First-principles data

Calculations on a Ga atom (bonded to 4 O; 3.51 Å from the defect) at an O vacancy (charge +2; the missing O was bonded to 1 Ga and 2 Zn; nearest metals Zn at 2.6 Å, Zn at 2.8 Å, Zn at 2.9 Å, Ga at 2.9 Å and Ga at 3.5 Å) in amorphous form of InGaZnO₄ with HSE06 on r2SCAN geometries (remark: such values missed their lab check; a learned potential made the glass; the sign means little, as η is near 1) yield a quadrupole coupling C_Q of ⁷¹Ga of -23.2 MHz.